r2SCAN+U predicts that K2Ni3F8 in R-3m has a D_calc of 3.48 g cm⁻³ and a formation energy with respect to competing phases of 71 meV per atom. r2SCAN meta-GGA predicts that hexagonal Pd2Ge in P-62m has a D_calc of 10.49 g cm⁻³, a formation energy with respect to competing phases of -64 meV per atom, a cohesion energy of 4.54 eV per atom and a total density of states (TDOS) at E_F of 0.21 per eV per atom. In experiments on it, the density is 10.69 g/cm³ (Fe2P type, X-ray density). r2SCAN meta-GGA gives Sc4Rh3Cu in Im-3m, No. 229 a D_calc of 6.88 g cm⁻³, a formation energy with respect to competing phases of 19 meV per atom, a cohesion energy of 5.39 eV per atom and a total density of states (TDOS) at E_F of 0.50 per eV per atom. r2SCAN meta-GGA predicts that FeCo2Sn2 in Pmma, No. 51 has a D_calc of 8.86 g cm⁻³, a formation energy with respect to competing phases of 182 meV per atom, a cohesion energy of 4.01 eV per atom and a total density of states (TDOS) at E_F of 0.57 per eV per atom. r2SCAN+U gives CoSn(BO3)2 in R-3, No. 148 a D_calc of 5.08 g cm⁻³ and a formation energy with respect to competing phases of -5 meV per atom. r2SCAN+rVV10 gives Cu2ZnSnTe2Se2 in C2, No. 5 a D_calc of 5.92 g cm⁻³, a formation energy with respect to competing phases of 36 meV per atom and a cohesion energy of 3.32 eV per atom. r2SCAN0 gives Y8InAl7O24 in P-1 a D_calc of 5.60 g cm⁻³ and a formation energy with respect to competing phases of 30 meV per atom. r2SCAN meta-GGA gives BaB2O4 in Pbcn, No. 60 a D_calc of 3.75 g cm⁻³, a formation energy with respect to competing phases of 11 meV per atom and a cohesion energy of 6.54 eV per atom. In the lab, BaB2O4 (β, R3c) shows a density of 3.849 g/cm³.